Simulation summary

Compound	Space group	Case	Method	Remark	Result
PbCsBrCl$_{2}$ perovskite	P4/mmm	-	PBEsol	doubtful: the cell and its end members may not have kept one structure	energy of mixing from CsPbBr3 and CsPbCl3 in the Pm-3m structure 1.753 meV/atom
3R-NbSe2	R3m	-	PBE+D3(BJ)	-	formation energy -0.86 eV/atom
Zr$_{5}$CN$_{4}$	R-3m	-	LDA	doubtful: it includes the strain energy of another functional's geometry	formation energy -1.95 eV/atom
rock-salt TiN	Fm-3m	Cl substituting for N, 1 in 16	PBEsol	-	density of states within about 0.4 eV of the Fermi level 0.419 states/eV per atom